Computed values

Crystal  Symmetry  Case  Theory  κ_l,avg at T = 300 K from r²SCAN+U [W/m·K]  Lattice thermal conductivity along the least conductive direction at 300 K (BTE, r2SCAN+U) [W/m·K]  Lattice thermal conductivity anisotropy κ_max/κ_min at 300 K (r2SCAN+U, BTE)  Mean relative phonon linewidth at 300 K (r2SCAN+U) [%]  off-diagonal share of the phonon thermal conductivity at 300 K in an r2SCAN+U BTE calculation [%]
Lu3BiMo2O12  P2/c, #13  temperature: 300  Boltzmann equation in r2SCAN+U  3.07  2.82  1.17  3.1  18.38